{"compound": "substrate-free HfO2 film 2 cation layers thick, cut parallel to the (001) plane of the monoclinic P21/c crystal", "system": "with 2 adsorbed H2O per face in a 26 Å² surface unit cell", "method": "r2SCAN on r2SCAN+rVV10 geometries", "remark": "the same calculation in r2SCAN+rVV10 missed its lab check", "surface energy (mean of both faces, relative to the crystal and free H2O at 0 K) [J/m^2]": -0.08, "average adsorption energy E_ads per H2O molecule, referenced to the clean slab (negative if favourable) [eV]": -1.722}
{"compound": "slab model of the orthorhombic Pca21 ZrO2 (101) surface (free-standing, 4 cation layers)", "system": "polar along c, added OH⁻/H⁺ ion pairs at 1 per 37 Å² cell, anion on the positive face and cation on the negative", "method": "r2SCAN on r2SCAN+rVV10 geometries", "remark": "not checked against measurements", "surface energy (mean of both faces, relative to the crystal and free H2O at 0 K) [J/m^2]": 1.18, "E_form from bulk monoclinic P21/c and free molecular H2O at 0 K [meV per cation]": 733.4, "parent-crystal ΔE vs. bulk monoclinic (P21/c) [meV per cation]": 50.0, "formation energy per pair of surface charges from the clean film and H2O (negative when energetically favoured) [eV]": -2.593}
{"compound": "substrate-free Hf0.5Zr0.5O2 film 6 cation layers thick, cut parallel to the (010) plane of the monoclinic P21/c crystal", "system": "layered Hf/Zr ordering, 1 adsorbed HCl per face, 27 Å² surface cell", "method": "r2SCAN on r2SCAN+rVV10 geometries", "remark": "not checked against measurements", "surface energy (mean of both faces, relative to the crystal and free HCl at 0 K) [J/m^2]": 0.79, "E_form from bulk monoclinic P21/c and free molecular HCl at 0 K [meV per cation]": 217.0, "average adsorption energy E_ads per HCl molecule, referenced to the clean slab (negative if favourable) [eV]": -1.126}